TiZrPb₂O₆ (space group #160), Pt interstitial / DD-RSH-CAM (remark: a lower state may be missing; spin-orbit coupling matters here, and is left out; less sure for a partly filled d or f shell; a charge may not be stable; this method missed its lab check) / (+4/+3) charge transition level above the VBM 1.26 eV / (+4/+3) charge transition level below the CBM 3.15 eV / (+3/+2) charge transition level above the VBM 1.48 eV / (+3/+2) charge transition level below the CBM 2.94 eV
Si-Sn bond oxidation in an aqueous medium with HO₂⁻ as the oxidant (SiGeSn represented by a SiH₃-SnH₃ cluster), 3 more waters included explicitly, 1 mol dm⁻³ etchant, oxidation proceeds stepwise / LC-ωPBE-D3(BJ)/SMD//B3LYP-D4 (remark: this method missed its lab check) / relative Gibbs energy of intermediate 1 (adduct, 25 °C, separated reactants = 0) 27.3 kJ mol⁻¹ / ΔG(separated reactants → Int2) at 25 °C, with the bond cleaved and a new substituent on the central atom 15.7 kJ mol⁻¹ / relative free energy of the third TS with respect to the separated reactants, Sn-O forms and O-O breaks, 25 °C 64.7 kJ mol⁻¹